Simulation summary

[r2SCAN] wurtzite AlN (P63mc), Ca on Al's site next to interstitial H, charge +1, C1 symmetry, local vibrational mode: the 2nd highest of 3, a bend or wag of H across its bond to N: harmonic wavenumber = 1050 cm-1
[BEEF-vdW on rescaled rev-vdW-DF2 geometries] single Mg_Sc defect 2.6 Å beneath the Sc-terminated ScSi(010) surface, setting with b > a > c (remark: the same calculation in rev-vdW-DF2 missed its lab check on pure metals; run without spin, though it may be magnetic; reference state: run without spin, though it may be magnetic): segregation energy (from the like site 4.8 Å deep, negative if this site is favored) = 0.01 eV
[LAK with a full core hole on r²SCAN geometries] amorphous InGaZnO4 (cooled at 270 K/ps), O atom (neighbours Ga at 1.80 Å (which has 4 O), Zn at 1.93 Å (4 O), In at 2.25 Å (6 O)), defect-free, quenched sample 4, 1 eV broadening, energy scale calibrated to ZnO's measured peak (remark: such values missed their lab check; a learned potential made the glass): onset of the O K-edge absorption (where the cross-section reaches 0.25 Mb) = 531.31 eV, centroid of the O K-edge absorption (over 528 to 548 eV) = 538.57 eV, peak energy of the O K-edge absorption (1st of 2 peaks) = 533.0 eV, peak energy of the O K-edge absorption (2nd of 2 peaks) = 537.5 eV
[r²SCAN+rVV10 with HSE06 band edges + a hydrogenic model with r²SCAN's band mass] orthorhombic germanium monoselenide, Gd on the Ge site, for atomic reservoirs at Δμ(Gd) = 0 eV and Δμ(Ge) = 0 eV, zero being the pure element (remark: not converged with the cell's size; the guest's 4f shell is frozen; not checked against measurements): formation energy with Fermi level at valence band top (charge 0) = -3.14 eV